Q: What does r²SCAN+rVV10 give for the hexagonal WN (10-12)/tetragonal Pb2ZrTiO6 (110) [perovskite (100)] interface?
A: The shortest distance across is 1.93 Å and the interface dipole is 1.36 eV.

Q: What does r²SCAN+rVV10 give for the hexagonal Pt2B (0001)/rhombohedral MgCN2 (11-20) interface?
A: The shortest distance across is 2.19 Å and the interface dipole is 1.67 eV.

Q: What does r²SCAN+rVV10 give for the cubic TiN (100)/cubic GeTe (100) interface?
A: The shortest distance across is 2.93 Å and the interface dipole is -1.12 eV.

Task: estimate the r²SCAN+rVV10 result for the hexagonal AuSn (10-11)/rhombohedral KPrTe2 (10-14) interface.
Answer: shortest distance across 2.73 Å and interface dipole 0.911 eV

Task: estimate the r²SCAN+rVV10 result for the cubic Pd (110)/rhombohedral SrNiF6 (11-20) interface.
Answer: shortest distance across 2.07 Å and interface dipole -2.63 eV

Task: estimate the r²SCAN+rVV10 result for the hexagonal Ru (0001)/rhombohedral FeBO3 (0001) interface.
Answer: shortest distance across 2.05 Å and interface dipole -1.12 eV

Q: What does r²SCAN+rVV10 give for the cubic ScAl3 (110)/orthorhombic Al2TiO5 (010) interface?
A: The shortest distance across is 1.82 Å and the interface dipole is -1.14 eV.

Q: What does r²SCAN+rVV10 give for I4/mcm Hf2Ge(211) on R-3m RbTbS2(0001)?
A: The shortest distance across is 3.78 Å and the interface dipole is 2.35 eV.